Simulation summary

A Ga atom (bonded to 5 O at 1.84 to 2.12 Å) in a-InGaZnO4 model prepared by cooling at 3 K/ps (defect-free quenched configuration #1) was studied in DFT-r2SCAN (remark: such values missed their lab check; a learned potential made the glass), where its ⁷¹Ga quadrupole coupling constant (C_Q) equals -13.1 MHz and its η (EFG) equals 0.88. Within LAK on r²SCAN geometries, a Ga atom (bonded to 4 O at 1.84 to 1.90 Å) (the lower in coupling of 2 such) in amorphous In-Ga-Zn-O (In:Ga:Zn = 4:2:3) (defect-free quenched configuration #1) (remark: such values missed their lab check; a learned potential made the glass) is found to have a ⁷¹Ga quadrupole coupling constant (C_Q) of -14.0 MHz. A Ga atom (neighbours O at 1.89, 1.94, 1.95 and 2.05 Å; H at 1.62 Å; nearest metal Ga at 2.73 Å; 1.62 Å from the defect) at interstitial H (charge -1; as H on metal; nearest metals Ga at 1.6 Å, Ga at 2.0 Å, Ga at 2.7 Å, Ga at 2.8 Å and Ga at 3.2 Å) in glassy Ga2O3 was studied in LAK on r²SCAN geometries (remark: such values missed their lab check; a learned potential made the glass; usually not the lowest form at this charge), where its ⁷¹Ga quadrupole coupling constant (C_Q) equals -23.9 MHz and its η (EFG) equals 0.14. A Ga atom (bonded to 4 O at 1.82 to 1.85 Å) in amorphous In-Ga-Zn-O (In:Ga:Zn = 2:1:3) (defect-free quenched configuration #1) was studied in HSE06 on r²SCAN geometries (remark: such values missed their lab check; a learned potential made the glass), where its ⁷¹Ga quadrupole coupling constant (C_Q) equals 17.4 MHz. A Ga atom (bonded to 4 O; 3.42 Å from the defect) at interstitial H (charge -1; as H on metal; nearest metals Ga at 1.6 Å, Ga at 2.5 Å, Zn at 2.8 Å, Zn at 2.9 Å and Zn at 3.4 Å) in amorphous In-Ga-Zn-O (In:Ga:Zn = 1:3:2) was studied in HSE06 on r²SCAN geometries (remark: such values missed their lab check; a learned potential made the glass; usually not the lowest form at this charge; includes a lasting rearrangement of the glass), where its ⁷¹Ga quadrupole coupling constant (C_Q) equals -9.3 MHz. A Ga atom (bonded to 5 O at 1.85 to 2.08 Å) in amorphous In-Ga oxide (In:Ga = 3:1) (defect-free, quenched sample 3) was studied in LAK on r²SCAN geometries (remark: such values missed their lab check; a learned potential made the glass), where its ⁷¹Ga quadrupole coupling constant (C_Q) equals -6.8 MHz. Within HSE06 on r²SCAN geometries, a Ga atom (bonded to 4 O at 1.84 to 1.89 Å) (the higher in coupling of 2 such) in amorphous In-Ga-Zn oxide (In:Ga:Zn = 1:4:1) (defect-free, quenched sample 2) (remark: such values missed their lab check; a learned potential made the glass) is found to have a ⁷¹Ga quadrupole coupling constant (C_Q) of -15.7 MHz. Within DFT-r2SCAN, a Ga atom (bonded to 4 O; 3.20 Å from the defect) at an O vacancy (charge +2; the missing O was bonded to 1 In and 2 Ga; nearest metals Ga at 2.1 Å, In at 2.4 Å, Ga at 2.5 Å, Ga at 3.2 Å and Ga at 3.4 Å) in amorphous In-Ga-Zn oxide (In:Ga:Zn = 1:2:1) (remark: such values missed their lab check; a learned potential made the glass) is found to have a ⁷¹Ga quadrupole coupling constant (C_Q) of 18.0 MHz and a η (EFG) of 0.66. Within LAK on r²SCAN geometries, a Ga atom (bonded to 4 O at 1.81 to 1.89 Å) (the lower in coupling of 2 such) in amorphous In-Ga-O with In:Ga = 1:5 (defect-free quenched configuration #2) (remark: such values missed their lab check; a learned potential made the glass) is found to have a ⁷¹Ga quadrupole coupling constant (C_Q) of -14.9 MHz. Within HSE06 on r²SCAN geometries, a Ga atom (bonded to 5 O; to 4 O without the defect; 2.53 Å from the defect) at interstitial H (charge -1; as a hydroxyl; nearest metals Ga at 2.5 Å, Ga at 2.5 Å, Ga at 2.5 Å, In at 2.5 Å and Ga at 3.1 Å) in amorphous In-Ga-O with In:Ga = 1:1 (remark: such values missed their lab check; a learned potential made the glass; metals trap two of the electrons, and in HSE06 such forms are almost never as stable as charge +1; includes a lasting rearrangement of the glass) is found to have a ⁷¹Ga quadrupole coupling constant (C_Q) of -10.2 MHz. A Ga atom (bonded to 5 O; 3.94 Å from the defect) at an O vacancy holding one H (charge +1; as H on metal; the missing O was bonded to 2 In and 2 Ga; nearest metals Ga at 1.8 Å, Ga at 2.0 Å, In at 2.3 Å, In at 2.4 Å and Ga at 3.4 Å) in amorphous In-Ga-Zn-O (In:Ga:Zn = 4:1:1) was studied in DFT-r2SCAN (remark: such values missed their lab check; a learned potential made the glass), where its ⁷¹Ga quadrupole coupling constant (C_Q) equals 18.6 MHz and its η (EFG) equals 0.50. A Ga atom (bonded to 4 O; 3.26 Å from the defect) at an O vacancy holding two H (charge +2; as one H on metal and a hydroxyl; the missing O was bonded to 1 In, 1 Ga and 2 Zn; nearest metals In at 1.8 Å, Zn at 2.0 Å, Zn at 2.2 Å, Ga at 2.4 Å and Zn at 3.6 Å) in amorphous In-Ga-Zn-O (In:Ga:Zn = 2:1:1) was studied in HSE06 on r²SCAN geometries (remark: such values missed their lab check; a learned potential made the glass; the sign means little, as η is near 1), where its ⁷¹Ga quadrupole coupling constant (C_Q) equals -17.5 MHz.